- NbWSe4 in P-6m2: rVV10 (remark: without LO-TO splitting) top zone-centre optical mode 295 1/cm
- ZrMoS₄ in P6̄m2, biaxial ε∥ = -0.8%, (0001) plane: LDA (remark: without LO-TO splitting) top zone-centre optical mode 435 1/cm
- GeSi7C8 in P3m1: HSE06@PBE calculated smallest direct gap 4.394 eV
- In₂GaAlSb₄ in P4̄m2, biaxial ε∥ = +1.2%, (001) plane: PBEsol strain energy Es 1.868 meV per atom, average in-plane normal stress (+ tensile, − compressive) 0.782 GPa
- LuYSc₂O₆ in Imm2: B3LYP+D3(BJ)-ATM calculated smallest direct gap 5.390 eV
- ZnCdGaAl₃O₈ in R3m, biaxial ε∥ = +1.5%, (0001) plane: HSE06@PBE calculated Eg 4.41 eV
- L10 NiPt in P4/mmm, collinear AFM, moments changing sign from one (001) plane to the next: PBE magnetic moment per atom 0.00 μB/atom; vs experimental value: NiPt (disordered, Fm-3m): saturation moment per atom = 0.25 μB (disordered, vibrating sample magnetometer)
- CaMg₂PBi in P3m1, biaxial ε∥ = +2.4%, (112̄0) plane: PBEsol (remark: doubtful) conduction-band effective mass 0.11 mₑ
- Hf2ZrO6 in P-3m1, at 5 GPa: r2SCAN harmonic mean of the directional hole effective masses 0.708 mₑ
- Pb₂ZrFeO₆ in Fm3̄m: PBE theoretical density 8.600 g/cc
- platinum silicide in Pm3̄m: rVV10 calculated Eg 0.00 eV; vs experimental value: PtSi (phase not stated): band gap = 0 eV (metallic, no gap)
- KAlTe₂ in I4/mcm, biaxial ε∥ = -2%, (001) plane: GLLB-SC calculated smallest direct gap 3.212 eV
- L10 NiFe in P4/mmm, at 20 GPa: PBEsol magnetic moment per atom 1.57 μB/atom; vs experimental value: Fe0.5Ni0.5 (alloy, Fm-3m) at ambient pressure: saturation moment per atom = 1.56 μB (single crystal, 300 K, disordered, volume magnetization)
- half-Heusler HfNiSi, biaxial ε∥ = -3%, (001) plane: GW (G₀W₀@PBE) calculated smallest direct gap 1.662 eV
- YAlO3 in Imma: PW91 (remark: doubtful: it includes the strain energy of another functional's geometry) structural energy difference relative to the R3̄c form -2.55 meV per atom
- Sb4Se3Te3 in C2: PBEsol (remark: doubtful: the gap is so narrow that the bands may be crossed or inverted) calculated smallest direct gap 0.545 eV